Q: What does r2SCAN+rVV10 give for HfCl4 adsorbed on a full inhibitor layer of phenol (bound by phenol + OH* → C6H5O* + H2O; 4.1 per nm²), less one molecule per cell, on amorphous SiO₂ with 4.1 OH/nm² (1.45 nm² supercell) (remark: one patch of a glass that a learned potential made; the slab has a lower form)?
A: The minimum Hf(molecule)–C(inhibitor) distance is 3.69 Å, the vertical position of the precursor's Hf atom relative to the topmost non-hydrogen atom of the unperturbed layer, positive above is -0.1 Å and the q_Bader of the adsorbed molecule is -0.03 e.